First-principles data

Calculations on the band of the O-H stretch of OH bonded to Zr (one mode per cell) at the reacting site after the step Zr-O-H* + HfCl4 → Zr-O-HfCl3* + HCl (earlier: ZrCl4 binds at O-H and loses Cl as HCl, then H2O replaces the grafted group's Cl with OH, releasing HCl (three times)) on OH-terminated α-cristobalite SiO2(101) with 4.9 single Si-OH groups per nm² (1.6 nm² surface cell) with rev-vdW-DF2 (remark: not checked against measurements; the product may have lower forms) yield an infrared intensity (per cell, field normal to the surface) of 32 km/mol.